With HSE06+D3(BJ), we obtain for a 2D form of Mn2 Nb1 S6 (#12) (thickness of 2 layers) (remark: doubtful: the cells may be in different spin or electronic states, so their differences needn't come from the stated change) a net magnetic moment of 0.71 μB/atom.
Calculations on Ni4 Si4 Zr3 (#71) with MACE-MPA-0 (machine-learned potential) yield a shear modulus (Hill average) of 107.3 GPa, a Young's modulus (Hill average) of 265.4 GPa, a highest zone-centre vibration of the computed cell of 381.4 cm⁻¹, a Poisson's ratio (Hill average) of 0.237, a longitudinal speed of sound in a polycrystal of 6.916 km/s and a transverse speed of sound in a polycrystal of 4.062 km/s.